Calculated properties

Task: estimate the r²SCAN+D3(BJ) result for BaTaNbO6 (Cm) (remark: doubtful: it includes the strain energy of another functional's geometry).
Answer: ΔHf -3.16 eV per atom

Task: estimate the r2SCAN result for Cs₃In₂I₅ (C2/m).
Answer: ΔHf -1.37 eV per atom